half-Heusler MgCuSb (wavelength: 250, thickness: 10) was studied in PBEsol, where its smallest eigenvalue of the plasma frequency tensor equals 2.90 eV, its ratio of the second-largest to the largest principal plasma energy equals 1, its 250 nm reflectivity equals 60 %, its LSPR quality factor −ε′/ε″ (λ = 250 nm) equals 0.91, its L* equals 77 and its a* (redness/greenness) equals 1.